First-principles data

r2SCAN predicts that MoZn2YO6 (space group P1) has a volume of 12.1 A^3/atom.

r2SCAN+U gives InFeYO4 (space group Cm) a shear modulus μ of 44 GPa and a Young modulus of 119 GPa.